As measured, SnO2 (P42/mnm) has a band gap of 3.6 eV (n-type). WC predicts that cassiterite (SnO2) has a calculated smallest direct gap of 0.518 eV.